First-principles data

The (331) surface of PaScTc2 (Fm-3m) was studied in r²SCAN+rVV10, where its surface energy γ equals 2.07 J m-2.

The (010) surface of GaSb3O6 (Cmc21) was studied in r²SCAN, where its surface energy γ equals 0.10 J m-2.